| formula | case | functional | remark | result |
|---|---|---|---|---|
| loss of one H atom from adsorbed SiHCl3 to the surface, forming SiCl3* and H*, on Si-terminated NiSi2(111) | - | harmonic transition-state theory on optB88-vdW//rev-vdW-DF2 | the same calculation in rev-vdW-DF2 missed its lab check on barriers | log10 of the forward rate constant in s⁻¹ at 200 °C 7.0; log10 of the forward rate constant in s⁻¹ at 300 °C 7.9; log10 of the forward rate constant in s⁻¹ at 400 °C 8.5; log10 of the reverse reaction rate per site in s⁻¹ at unit coverages and 300 °C 1.5; log10 of the reactive uptake coefficient per gas-surface collision at T = 300 °C -4.0 |
| decomposition of surface-bound CHCHC to surface-bound CCHC and hydrogen adatom on Ni(111) | - | harmonic transition-state theory on r²SCAN+rVV10//rev-vdW-DF2 | the same calculation in rev-vdW-DF2 missed its lab check on barriers | log10 of the forward rate constant in s⁻¹ at 200 °C 5.6; log10 of the forward rate constant in s⁻¹ at 300 °C 7.0; log10 of the forward rate constant in s⁻¹ at 400 °C 7.9; log10 of the reverse reaction rate per site in s⁻¹ at unit coverages and 300 °C 7.7 |
| splitting of adsorbed SiCl3I into adsorbed SiCl2I and one chlorine adatom on the silicon-terminated (210) face of TiSi (axis lengths b < c < a) | - | harmonic transition-state theory on optB88-vdW//rev-vdW-DF2 | the same calculation in rev-vdW-DF2 missed its lab check on barriers; DFT didn't follow the whole path | log10 of the forward rate constant in s⁻¹ at 200 °C 9.8; log10 of the forward rate constant in s⁻¹ at 300 °C 10.3; log10 of the forward rate constant in s⁻¹ at 400 °C 10.6; log10 of the reverse reaction rate per site in s⁻¹ at unit coverages and 300 °C -5.7; log10 of the reactive uptake coefficient per gas-surface collision at T = 300 °C 0.0 |
| surface reaction MoO2(NH3)Cl2(ads) → MoO2Cl2(ads) + NH3(ads) on Mo/N-terminated β-Mo2N(001) | - | harmonic transition-state theory on optB88-vdW//rev-vdW-DF2 | the same calculation in rev-vdW-DF2 missed its lab check on barriers | log10 of the forward rate constant in s⁻¹ at 200 °C 5.0; log10 of the forward rate constant in s⁻¹ at 300 °C 6.5; log10 of the forward rate constant in s⁻¹ at 400 °C 7.6 |
| dissociation step *CHC → *CH + *C on the (111) facet of Ir | - | harmonic transition-state theory on RPBE//rev-vdW-DF2 | - | log10 of the forward rate constant in s⁻¹ at 200 °C 4.8; log10 of the forward rate constant in s⁻¹ at 300 °C 6.1; log10 of the forward rate constant in s⁻¹ at 400 °C 7.1; log10 of the reverse reaction rate per site in s⁻¹ at unit coverages and 300 °C 0.7 |
| HCO* dissociation to CH* + O* on the RhAl(110) surface exposing both Al and Rh | - | harmonic transition-state theory on r²SCAN+rVV10//rev-vdW-DF2 | the same calculation in rev-vdW-DF2 missed its lab check on barriers | log10 of the forward rate constant in s⁻¹ at 200 °C 1.1; log10 of the forward rate constant in s⁻¹ at 300 °C 3.1; log10 of the forward rate constant in s⁻¹ at 400 °C 4.6; log10 of the reverse reaction rate per site in s⁻¹ at unit coverages and 300 °C 0.4 |
| reaction SiH2Cl2* → SiH2Cl* + Cl* on Ni/Si-terminated NiSi(111) precovered with 1.9 acac per nm² | 1.54 nm² cell, acac: acetylacetonate | harmonic transition-state theory on r²SCAN+rVV10//rev-vdW-DF2 | the same calculation in rev-vdW-DF2 missed its lab check on clean surfaces' barriers | log10 of the forward rate constant in s⁻¹ at 200 °C 10.8; log10 of the forward rate constant in s⁻¹ at 300 °C 11.0; log10 of the forward rate constant in s⁻¹ at 400 °C 11.2; log10 of the reverse reaction rate per site in s⁻¹ at unit coverages and 300 °C 1.2; log10 of the reactive uptake coefficient at 300 °C, excluding site blocking by the layer -0.3 |
| decomposition of surface-bound CH3CCHC(CH2)O to surface-bound CH2CCHC(CH2)O and hydrogen adatom on Mo(110) | - | harmonic transition-state theory on r²SCAN+rVV10//rev-vdW-DF2 | the same calculation in rev-vdW-DF2 missed its lab check on barriers | log10 of the forward rate constant in s⁻¹ at 200 °C 8.4; log10 of the forward rate constant in s⁻¹ at 300 °C 9.2; log10 of the forward rate constant in s⁻¹ at 400 °C 9.8; log10 of the reverse reaction rate per site in s⁻¹ at unit coverages and 300 °C 6.4 |
| loss of one H atom from adsorbed CH3CH2CH3 to the surface, forming CH3CH2CH2* and H*, on Al-terminated Al3Ti(110) | - | harmonic transition-state theory on rev-vdW-DF2 | this method missed its lab check on barriers | log10 of the forward rate constant in s⁻¹ at 200 °C -4.1; log10 of the forward rate constant in s⁻¹ at 300 °C -1.3; log10 of the forward rate constant in s⁻¹ at 400 °C 0.6; log10 of the reverse reaction rate per site in s⁻¹ at unit coverages and 300 °C 3.6; log10 of the reactive uptake coefficient per gas-surface collision at T = 300 °C -14.1 |
| the reaction TaNCl* → TaCl* + N* on N-terminated ε-TaN(10-11) | - | harmonic transition-state theory on RPBE//rev-vdW-DF2 | the saddle has no imaginary mode on a rigid slab | log10 of the forward rate constant in s⁻¹ at 200 °C -1.4; log10 of the forward rate constant in s⁻¹ at 300 °C 1.1; log10 of the forward rate constant in s⁻¹ at 400 °C 2.9; log10 of the reverse reaction rate per site in s⁻¹ at unit coverages and 300 °C 8.2 |
| loss of one H atom from adsorbed SiH2 to the surface, forming SiH* and H*, on Si-terminated Mo3Si(110) | - | harmonic transition-state theory on rev-vdW-DF2 | this method missed its lab check on barriers | log10 of the forward rate constant in s⁻¹ at 200 °C 10.7; log10 of the forward rate constant in s⁻¹ at 300 °C 11.2; log10 of the forward rate constant in s⁻¹ at 400 °C 11.5 |
| elementary step SiH2N(C(CH3)(NCH(CH3)2))(CH(CH3)2)* → SiHN(C(CH3)(NCH(CH3)2))(CH(CH3)2)* + H* over Co(0001) | - | harmonic transition-state theory on r²SCAN+rVV10//rev-vdW-DF2 | the same calculation in rev-vdW-DF2 missed its lab check on barriers; its magnetic state may differ from rev-vdW-DF2's; the barrier may be far too high, as the path may not begin at the reactant's lowest pose | log10 of the forward rate constant in s⁻¹ at 200 °C 5.1; log10 of the forward rate constant in s⁻¹ at 300 °C 6.4; log10 of the forward rate constant in s⁻¹ at 400 °C 7.3; log10 of the reverse reaction rate per site in s⁻¹ at unit coverages and 300 °C 5.1 |
| the reaction cyclo[CH(SiCl3)CHCHCHCH]* → cyclo[CH(SiCl2)CHCHCHCH]* + Cl* on Si-terminated NbSi2(10-12) | - | harmonic transition-state theory on RPBE//rev-vdW-DF2 | the surface itself rearranges | log10 of the forward rate constant in s⁻¹ at 200 °C -4.1; log10 of the forward rate constant in s⁻¹ at 300 °C -1.0; log10 of the forward rate constant in s⁻¹ at 400 °C 1.1; log10 of the reverse reaction rate per site in s⁻¹ at unit coverages and 300 °C -2.4; log10 of the reactive uptake coefficient per gas-surface collision at T = 300 °C -20.5 |
| decomposition of surface-bound CH3NH2 to surface-bound CH2NH2 and hydrogen adatom on Ru(10-15) | - | harmonic transition-state theory on optB88-vdW//rev-vdW-DF2 | the same calculation in rev-vdW-DF2 missed its lab check on barriers | log10 of the forward rate constant in s⁻¹ at 200 °C 7.3; log10 of the forward rate constant in s⁻¹ at 300 °C 8.1; log10 of the forward rate constant in s⁻¹ at 400 °C 8.6; log10 of the reverse reaction rate per site in s⁻¹ at unit coverages and 300 °C 4.2; log10 of the reactive uptake coefficient per gas-surface collision at T = 300 °C 0.0 |
| SiClI* dissociation to SiCl* + I* on the CoSi(100) surface exposing both Co and Si | - | harmonic transition-state theory on r²SCAN+rVV10//rev-vdW-DF2 | the same calculation in rev-vdW-DF2 missed its lab check on barriers; the slab's lower magnetic state isn't used | log10 of the forward rate constant in s⁻¹ at 200 °C 9.0; log10 of the forward rate constant in s⁻¹ at 300 °C 9.6; log10 of the forward rate constant in s⁻¹ at 400 °C 10.0; log10 of the reverse reaction rate per site in s⁻¹ at unit coverages and 300 °C 10.2 |
| reaction Ti(CH3CH(CH3)O)* → Ti(CH3C(CH3)O)* + H* on N/Ti-terminated TiN(100) | - | harmonic transition-state theory on optB88-vdW//rev-vdW-DF2 | the same calculation in rev-vdW-DF2 missed its lab check on barriers; the barrier may be too low, as DFT didn't follow the whole path | log10 of the forward rate constant in s⁻¹ at 200 °C 5.4; log10 of the forward rate constant in s⁻¹ at 300 °C 6.9; log10 of the forward rate constant in s⁻¹ at 400 °C 7.9; log10 of the reverse reaction rate per site in s⁻¹ at unit coverages and 300 °C 13.1 |
| reaction Si2H6* → SiH3SiH2* + H* on Si-terminated tetragonal MoSi2(112) precovered with 4.0 N(CH3)2 per nm² | lateral cell area: 1.24 nm² | harmonic transition-state theory on RPBE//rev-vdW-DF2 | the barrier may be too high, as the path starts above the reactants' lowest state; the saddle is mainly another motion than the bond's breaking; the reactant is unbound in this method, so this means little | log10 of the forward rate constant in s⁻¹ at 200 °C -10.6; log10 of the forward rate constant in s⁻¹ at 300 °C -6.9; log10 of the forward rate constant in s⁻¹ at 400 °C -4.3 |
| reaction Ir(acac)3* → Ir(CH3C(O)CHC(CH2)O)(acac)2* + H* on Si-terminated IrSi(011) (axes b < a < c) | acac: acetylacetonate | harmonic transition-state theory on optB88-vdW//rev-vdW-DF2 | the same calculation in rev-vdW-DF2 missed its lab check on barriers; the barrier may be too low, as DFT didn't follow the whole path | log10 of the forward rate constant in s⁻¹ at 200 °C -0.5; log10 of the forward rate constant in s⁻¹ at 300 °C 1.6; log10 of the forward rate constant in s⁻¹ at 400 °C 3.1; log10 of the reverse reaction rate per site in s⁻¹ at unit coverages and 300 °C -9.1; log10 of the reactive uptake coefficient per gas-surface collision at T = 300 °C -1.4 |
| the reaction cyclo[CH(SiCl3)CHCHCHCH]* → cyclo[CH(SiCl2)CHCHCHCH]* + Cl* on Ru/Si-terminated CsCl-type RuSi(110) | - | harmonic transition-state theory on rev-vdW-DF2 | this method missed its lab check on barriers; DFT didn't follow the whole path | log10 of the forward rate constant in s⁻¹ at 200 °C -2.1; log10 of the forward rate constant in s⁻¹ at 300 °C 0.6; log10 of the forward rate constant in s⁻¹ at 400 °C 2.4; log10 of the reverse reaction rate per site in s⁻¹ at unit coverages and 300 °C -6.4; log10 of the reactive uptake coefficient per gas-surface collision at T = 300 °C -6.4 |
| formation of surface-bound methylcyclopentadienyl and SiH3 from adsorbed cyclo[C(CH3)(SiH3)CHCHCHCH] on the Si termination of PtSi(011) (lattice constants b < a < c) | - | harmonic transition-state theory on RPBE//rev-vdW-DF2 | - | log10 of the forward rate constant in s⁻¹ at 200 °C 0.8; log10 of the forward rate constant in s⁻¹ at 300 °C 2.8; log10 of the forward rate constant in s⁻¹ at 400 °C 4.2; log10 of the reverse reaction rate per site in s⁻¹ at unit coverages and 300 °C -6.1; log10 of the reactive uptake coefficient per gas-surface collision at T = 300 °C -12.4 |
| the reaction CHNH* → CNH* + H* on Si-terminated tetragonal WSi2(112) | - | harmonic transition-state theory on RPBE//rev-vdW-DF2 | the surface itself rearranges; the barrier may be too low, as DFT didn't follow the whole path | log10 of the forward rate constant in s⁻¹ at 200 °C 1.9; log10 of the forward rate constant in s⁻¹ at 300 °C 3.8; log10 of the forward rate constant in s⁻¹ at 400 °C 5.1; log10 of the reverse reaction rate per site in s⁻¹ at unit coverages and 300 °C 4.4 |
| the reaction CH2N* → HCN* + H* on Al-terminated RuAl(100) | - | harmonic transition-state theory on optB88-vdW//rev-vdW-DF2 | the same calculation in rev-vdW-DF2 missed its lab check on barriers | log10 of the forward rate constant in s⁻¹ at 200 °C -4.9; log10 of the forward rate constant in s⁻¹ at 300 °C -1.8; log10 of the forward rate constant in s⁻¹ at 400 °C 0.3; log10 of the reverse reaction rate per site in s⁻¹ at unit coverages and 300 °C 1.0 |
| cyclo[CH(O)CH2CH2CHCHCH2CH2CH]* → cod* + O* on Rh(211) | cod: 1,5-cyclooctadiene | harmonic transition-state theory on rev-vdW-DF2 | this method missed its lab check on barriers | log10 of the forward rate constant in s⁻¹ at 200 °C 4.7; log10 of the forward rate constant in s⁻¹ at 300 °C 6.2; log10 of the forward rate constant in s⁻¹ at 400 °C 7.3; log10 of the reverse reaction rate per site in s⁻¹ at unit coverages and 300 °C -1.1 |
| reaction Al(C2H5)3* + TaF5* → Al(C2H5)3F* + TaF4* on the Al-terminated Al3Ta(110) surface | - | harmonic transition-state theory on rev-vdW-DF2 | this method missed its lab check on barriers; only an estimate, as no saddle converged; further bonds break past the saddle | log₁₀(k_1/s⁻¹), forward step, per site with θ = 1 for each adsorbed reactant, T = 200 °C 11.5; log₁₀(k_1/s⁻¹), forward step, per site with θ = 1 for each adsorbed reactant, T = 300 °C 11.8; log₁₀(k_1/s⁻¹), forward step, per site with θ = 1 for each adsorbed reactant, T = 400 °C 12.0; log10 of the reverse reaction rate per site in s⁻¹ at unit coverages and 300 °C 7.9 |
| reaction Ti(N(CH3)2)2(CH3)Cl* → Ti(N(CH3)2)2Cl* + CH3* on Al-terminated γ-TiAl(110) | - | harmonic transition-state theory on r²SCAN+rVV10//rev-vdW-DF2 | the same calculation in rev-vdW-DF2 missed its lab check on barriers; the slab's lower magnetic state isn't used | log10 of the forward rate constant in s⁻¹ at 200 °C 6.8; log10 of the forward rate constant in s⁻¹ at 300 °C 8.0; log10 of the forward rate constant in s⁻¹ at 400 °C 8.8; log10 of the reverse reaction rate per site in s⁻¹ at unit coverages and 300 °C 5.5 |
| reaction Cu(dmap)* → Cu(CH3N(CH3)CH2C(CH3)O)* + H* on Al-terminated θ-CuAl2(001) | dmap: 1-dimethylamino-2-propoxide | harmonic transition-state theory on rev-vdW-DF2 | this method missed its lab check on barriers; the barrier may be too low, as DFT didn't follow the whole path | log10 of the forward rate constant in s⁻¹ at 200 °C -2.0; log10 of the forward rate constant in s⁻¹ at 300 °C 0.8; log10 of the forward rate constant in s⁻¹ at 400 °C 2.7; log10 of the reverse reaction rate per site in s⁻¹ at unit coverages and 300 °C 4.1 |